Computed values

We ran DFT-r2SCAN on Si substituting for Mo at the Σ3 (111)[1-10] symmetric tilt grain boundary in bcc Mo (one Si atom per 0.17 nm² of GB area, tension normal to the GB at 0 K, lateral lattice parameters fixed, 30-site bicrystal, minimum width 4.5 Å, GB spacing 14 Å, strain relative to the length of the clean bicrystal) and found that its distance between the Mo-Mo neighbours that the load stretches most (at the highest stress) is 3.71 Å, its radius of the largest void, to the nearest nucleus (at the highest stress) is 2.3 Å and its largest lateral slip between neighbouring atoms (at the highest stress) is 0.4 Å.